Simulation summary

According to RPBE//rev-vdW-DF2, the reaction Mo(CH2CHCH2)Cp(CO)2* → Mo(CH2CCH2)Cp(CO)2* + H* on Mo(321) precovered with 1.8 CH2CHCH2 per nm² (periodic surface cell of 1.67 square nanometres) (remark: the layer rearranges into a higher form than its reference, and a lower one may exist; an adsorbate's ring lies on the surface, and has nearly left its metal; the search may have missed a lower arrangement of the layer) has an intrinsic activation energy of the surface step, from the adsorbed reactant of 1.04 eV.
At the r2SCAN+rVV10 level, the band of the O-H stretch of OH bonded to Si (one mode per cell) at the reacting site after the step O-SiMe3* + AlCl3 → O-AlCl2* + SiMe3Cl (earlier: SiMe3(NMe2) binds at O-H and loses NMe2 as HNMe2) on α-cristobalite SiO2(101) surface with 4.9 single silanol groups per nm² (slab model with a cell area of 1.6 nm²) (remark: such values missed their lab check in r2SCAN+rVV10; the product may have lower forms) shows a harmonic wavenumber of 3798 cm-1, a 0→1 transition wavenumber (Morse oscillator estimate) of 3610 cm-1 and a harmonic vibrational frequency upon H-to-D isotopic substitution of 2766 cm-1.
At the G0W0@ωB97X-D3(BJ)//ωB97X-D3(BJ) level, gaseous TiF4(PMe3) (name: tetrafluoro(trimethylphosphine)titanium) (remark: not checked against measurements) shows a binding energy of occupied level 13, counted from the highest, with levels of like energy grouped of 16.2 eV, a binding energy of occupied level 14, counted from the highest, with levels of like energy grouped of 18.7 eV, a binding energy of occupied level 15, counted from the highest, with levels of like energy grouped of 23.3 eV, a binding energy of occupied level 16, counted from the highest, with levels of like energy grouped of 25.1 eV, a binding energy of occupied level 17, counted from the highest, with levels of like energy grouped of 35.1 eV and a binding energy of occupied level 18, counted from the highest, with levels of like energy grouped of 35.7 eV.
According to ωB97X-D3(BJ), the saddle point for the gas-phase HfI4 + SiCl4 → HfClI3 + SiCl3I ligand-exchange reaction (singlet PES) has a r(Hf–I) for the bond being broken of 2.81 Å, a Hf–I Mayer BO (bond being broken) of 0.72, a r(Si–Cl) for the bond being broken of 2.29 Å, a Si–Cl Mayer BO (bond being broken) of 0.72, a r(Hf–Cl) for the bond being formed of 2.58 Å and a MBO(Hf···Cl) for the bond being formed of 0.54.
At the RPBE//rev-vdW-DF2 level, SiH3N(CH3)2* → N(CH3)2* + SiH3* on Mo-precovered, Si-terminated Mo3Si(110) (17.7 Mo/nm²) (periodic surface cell of 1.35 square nanometres) (remark: further bonds break past the saddle) shows an apparent activation energy relative to the gas-phase reactant of -2.25 eV and a difference in gas-referenced transition-state energy between the covered and clean surfaces (covered − clean) of -2.74 eV.
At the DFT-r2SCAN level, a Ga atom (neighbours O at 1.83, 1.85 and 1.87 Å; H at 1.61 Å; nearest metal Zn at 2.97 Å; 1.61 Å from the defect) at an O vacancy holding one H (charge -1; as H on metal; the missing O was bonded to 1 In, 1 Ga and 2 Zn; nearest metals Ga at 1.9 Å, Zn at 2.1 Å, In at 2.4 Å, Zn at 2.6 Å and In at 3.3 Å) in amorphous phase of In-Ga-Zn-O with 1:1:4 cation stoichiometry (remark: such values missed their lab check; a learned potential made the glass; it may ionize in a larger cell; metals trap two of the electrons, and in HSE06 such forms are almost never as stable as charge +1; the sign means little, as η is near 1) shows a ⁷¹Ga quadrupolar coupling constant C_Q of -7.1 MHz and a quadrupolar asymmetry parameter η_Q of 0.97.
According to HISS, an O dangling bond (backed by one Ge) with added H near the interface of GeO2 on Ge(111) (5.3 Å into the a-GeO2 from interface 2) (remark: one site in one model; shallow levels aren't counted; a lower structure may be missing) has a stable charge state throughout the Ge band gap of 0.00 e.
According to RPBE//rev-vdW-DF2, atomic H on Al-terminated RuAl(100) with 13.0 H per nm² preadsorbed (periodic surface cell of 1.07 square nanometres) (remark: the same calculation in rev-vdW-DF2 missed its lab check on clean surfaces) has a formation energy referenced to gas-phase H2 of -0.23 eV and a ΔΔE_ads vs. clean surface (positive = weaker binding) of -0.06 eV.